According to r2SCAN+SOC, BaMgZn2 in Amm2 has a volume of 27.7 A^3/atom.

According to PET-OMat-S (machine-learned potential), Ta5Ru in C2/m has a volume of 17.4 A^3/atom.